anion-site Se-doped P21/c monoclinic ZrO₂ at 6.25% of anion sites, stress-free, Zr32O60Se4 cell by r²SCAN+rVV10 → mean bond length of O 2.155 Å